Calculated properties

WCo2Ni in P4/mmm, tetragonal / LDA / mean magnitude of the group velocity on the Fermi surface: 2.375 10⁵ m/s
KNaAu2S2 in Amm2 / GGA-PBEsol / ε(0): 11.8
SrHfF6 in Fm-3m, cubic / HSE06+BSE / lowest direct exciton binding energy: 3.414 eV / energy of the lowest optically active exciton: 6.568 eV / BSE refractive index at 589 nm: 1.442
Pt2Rh in I4/mmm, tetragonal / HISS / computed bandgap energy: 0.00 eV
CrZrAs2 in P-3m1 / SevenNet-0 (machine-learned potential) / bulk modulus K: 117 GPa
Sc4Al2CN in P-3m1, trigonal / r²SCAN / density of states within about 0.2 eV of the Fermi energy: 0.448 states/eV per atom
MnNiO2 in Cmmm, at 8 GPa / r²SCAN / min. optical phonon freq. at Γ (imag. as negative): 136.2 cm^-1
HgTlAs3O6 in R3, rhombohedral / HSE06 / ρ_calc: 5.509 g cm⁻³ / mean nearest-neighbour (NN) spacing: 1.864 Å / unit-cell edge length a: 9.804 Å / lattice parameter c: 7.885 Å / mean bond length between the Hg site and its 3 nearest neighbours: 2.546 Å